Compound & Space group & Method & Remark & Alloy formation enthalpy from the C2/m parent compounds Fe3Ni2 and Mo3Ni2 [meV atom⁻¹] \\
\hline
intermetallic Fe2MoNi2 & C2/m & LAK & doubtful: it includes the strain energy of another functional's geometry & 148.6 \\